DFT results

1. Sc2RuZn2(110) surface in I4/mmm, No. 139, 4.5 Å thick layer: HISS calculated band gap 0.00 eV